Ge2Si2C (Cm) was studied in HSE06, where its density of electronic states g(E) within roughly 0.4 eV on either side of the Fermi level equals 0.016 states/eV per atom.
Within PBEsol, Ba2Ru3O10 (C2/m) is found to have a cell volume per atom of 14 Å3/atom.
Within PBEsol, BaMgPt2In (I-4m2) is found to have a c33 of 133.7 GPa, a c44 of 25.77 GPa and a Hill-averaged Poisson ratio of 0.364.
Within r2SCAN, the (11-20) face of MgCdZn2Te4 (R3m) (11.0 Å film) is found to have an electron affinity of 3.4 eV.
Within HSE06, the (110) face of Mg5Ga4Al4 (I4/m) (7.7 Å film) is found to have a theoretical energy band gap of 0.0 eV.
Within r2SCAN, the (110) face of Fe2IrAl3 (P4/mmm) (8.2 Å film) is found to have a density of electronic states g(E) within roughly 0.2 eV on either side of the Fermi level of 0.521 states/eV per atom, a spin polarization near E_F of -28.71 % and a largest local spin magnetic moment μ_spin of 2.788 Bohr magnetons.
La2RhIn8 (P4/mmm) was studied in HSE06 (remark: doubtful: the average over energy may be far from the value at the Fermi level itself, and can even change the other way), where its density of electronic states g(E) within roughly 0.4 eV on either side of the Fermi level equals 0.336 states/eV per atom.
Within r2SCAN, the (010) face of Zr2NiGe2 (C2/m) (7.9 Å film) is found to have a density of electronic states g(E) within roughly 0.2 eV on either side of the Fermi level of 0.729 states/eV per atom.
Within PBEsol, the Ge_{Hf}^{×} defect in HfGeO4 (P21212) (24-atom cell, from the pure elements) is found to have a formation energy E_f of 5.7 eV.
In substituting for Mg in MgAl2GeO6 (C2/c) (1 in 4) was studied in PBEsol, where its total spin moment m_s of the cell equals 0.926 Bohr magnetons and its largest local spin magnetic moment μ_spin equals 0.268 Bohr magnetons.
Within r2SCAN+rVV10, a 2D form of Fe3GeTe2 (P63/mmc) (1 layer) is found to have a magnetization M of 1.2 μB/atom.
The (001) face of LaAuIn (Pnma) (12.3 Å film) was studied in HSE06 (remark: doubtful: it includes the strain energy of another functional's geometry), where its surface energy γ equals 1.1 J m-2.